Calculated properties

Ni2ZnAl2 (P4/mbm), neutral Ni-on-Zn antisite, 30-atom cell | LDA | density of electronic states g(E) within roughly 0.4 eV on either side of the Fermi level: 0.323 states/eV per atom
RuCo2NiAl4 (C2), Ni-site Cu (Cu_{Ni}), sublattice concentration 1/4 | r2SCAN | density of electronic states g(E) within roughly 0.4 eV on either side of the Fermi level: 0.303 states/eV per atom
Al3B3P4As2 (Cm), B-site In (In_{B}) (next to 1 As and 3 P), sublattice concentration 1/6 | HSE06 | length of lattice vector a: 19.07 angstrom | b: 3.663 angstrom | cell parameter along the c axis: 6.393 angstrom | ⟨dNN⟩ (dopant site, 4-fold coordination): 2.489 angstrom | change in cell volume per atom: 6.288 %
CaSnS2 (P4/nmm) | HSE06 | volume per atom: 24.1 A^3/atom
TaNb2Co9, (0001) film, about 12 Å thick (on the ordered crystal's own axes), with Pt for the outermost Co | HSE06 | net spin moment: 0.41 μB per atom
AgCu8Sn3 (C2) | vdW-DF-C09 (remark: doubtful) | density of electronic states g(E) within roughly 0.4 eV on either side of the Fermi level: 0.260 states/eV per atom
TiCu2Al (Fm-3m), Cr substituting for Cu, 1 in 16 | PBEsol | substitution energy: 0.65 eV
Ga3Al2N2Sb3 (Cm), (010) surface, 5.7 Å film | LDA | surface energy: 0.42 J m⁻²